At the DFT (PBEsol) level, lutetium orthotantalate [C2/m] shows a theoretical largest gap near EF of 3.789 eV and a theoretical energy gap between occupied and unoccupied states of 3.789 eV.